Within r2SCAN, NdMoReO8 in P21/c is found to have a number of electrons in occupied 2p states per O atom of 4.7 and a centroid of the occupied O 2p PDOS (E_VBM = 0) of -2.01 eV. FeRuSi2 in Pmma, #51 was studied in r2SCAN, where its main component V_zz of the EFG tensor at Fe equals 1.86 ×10²¹ V/m², its electric field gradient asymmetry η at the iron nucleus equals 0.38, its main component V_zz of the EFG tensor at Ru equals -1.82 ×10²¹ V/m², its electric field gradient asymmetry η at the ruthenium nucleus equals 0.31, its absolute value of eQV_zz/h at the ruthenium nucleus equals 20.2 MHz and its highest NQR transition frequency for Ru equals 5.96 MHz. PSeS3 in P21/c, #14 was studied in r²SCAN+rVV10, where its main component V_zz of the EFG tensor at P equals -3.68 ×10²¹ V/m², its electric field gradient asymmetry η at the phosphorus nucleus equals 0.38, its main component V_zz of the EFG tensor at Se equals -71.3 ×10²¹ V/m² and its electric field gradient asymmetry η at the selenium nucleus equals 0.33. Within r²SCAN+rVV10 shifted to the HSE06 gap, Sr2LaGaSe5 in Cmc21, #36 is found to have a refractive index n (λ → ∞) of 2.47, a high-frequency relative permittivity of 6.10, a RI at 589 nm of 2.72, a long-wavelength birefringence of 0.075, a 589 nm birefringence of 0.182 and an E_onset (direct absorption, α = 1/μm) of 2.08 eV. Within r2SCAN, LaOsO5 in C2/c, #15 is found to have a m_h* (∥ c) of 0.64 m_e and a b-axis hole effective mass of 1.9 m_e. MgGaAl3 in P21/m, #11 was studied in r2SCAN, where its ⟨V_Bader⟩(Mg) equals 7.0 Å^3, its ⟨V_Bader⟩(Ga) equals 28.4 Å^3 and its ⟨V_Bader⟩(Al) equals 18.4 Å^3. Within r2SCAN, La2RuAgZn in P21/m is found to have a ρλ figure of merit along the worst transport axis of 27.3 ×10⁻¹⁶ Ω m². Within r2SCAN, CaIr2Si2 in P4/nmm, #129 is found to have a compression modulus of 165 GPa. Within r2SCAN, Ag2SnSiTe4 in Fmm2 is found to have an electronic band gap at the r2SCAN level without SOC of 0.50 eV. Within r²SCAN+U, LiVF3 in R3c, #161 is found to have a CBM effective mass of 0.61 m_e. Within r²SCAN+rVV10, FrMgSb in P4/nmm, #129 is found to have a formation energy per atom of -0.71 eV/atom. Within HSE06, Cs2SrVCl6 in Fm-3m, #225 is found to have a max. abs. magnetic moment per V atom (within atomic spheres) of 2.50 μB. Within r2SCAN, CrRh5Zn2 in I4/mmm, #139 is found to have a magnetisation μ_0M of 0.19 T and a spin polarization P at the Fermi energy of 26 %. Within r2SCAN, cubic perovskite CsEuF3 is found to have a net magnetic moment μ of 1.40 μ_B/atom. Within r2SCAN, K2PbCr2O8 in R-3m, #166 is found to have a compression modulus of 46 GPa. Within r²SCAN+U, Fe2HfF8 in I-42m, #121 is found to have a ⟨q_Bader⟩(Fe) of 1.64 e, a ⟨q_Bader⟩(Hf) of 2.94 e and a ⟨q_Bader⟩(F) of -0.78 e. SrSi(BO3)2 in R-3, #148 was studied in r2SCAN, where its bulk-to-shear modulus ratio equals 2.01, its longitudinal sound velocity equals 7.89 km/s, its transverse acoustic velocity equals 4.32 km/s, its Debye velocity equals 4.81 km/s, its T_D equals 661 K and its κ_ph,min equals 2.0 W/(m·K). Within r²SCAN+rVV10, Cs3LuAs2 in Ibam, #72 is found to have a m_h* (∥ c) of 0.49 m_e, a m_h* (∥ a) of 0.54 m_e and a b-axis hole effective mass of 5.8 m_e. Within r2SCAN, RbLiV2O6 in C2/c, #15 is found to have an energy spacing of the two uppermost valence bands of 0.00 eV. Within r²SCAN+U shifted to the HSE06 gap, CrHfTiO6 in P42nm is found to have a n(E ⊥ c) at 589 nm of 3.12 and a n (E ∥ c, λ = 589 nm) of 2.79. AuGe(PO4)2 in C2/m, #12 was studied in r2SCAN, where its Au spin moment magnitude (with SOC) equals 0.40 μB. Within r²SCAN+rVV10, C20H22Br2I2N8O4S2 in P-1, #2 is found to have a number of electrons in occupied 4p states per Br atom of 5.6 and a centroid of the occupied Br 4p PDOS (E_VBM = 0) of -1.05 eV. Ni5ZnSb in P4/mmm was studied in r2SCAN, where its formation energy per atom equals -0.08 eV/atom. Pd15AlSn4 in P4/mmm, #123 was studied in r2SCAN, where its cell volume per atom equals 15.7 Å³ per atom.